[r2SCAN with HSE06 band edges] ZrSi on Si(110), with In segregated at the interface (remark: this method failed its lab check): Schottky barrier to the conduction band = 0.43 eV, Schottky barrier to the valence band = 0.69 eV
[r2SCAN+rVV10 with HSE06 band edges] monolayer ZrSe3 on Ta2Se (remark: this method failed a lab check: a barrier's change between two contacts, against spectra): Schottky barrier to the conduction band = 0.602 eV, Schottky barrier to the valence band = 0.621 eV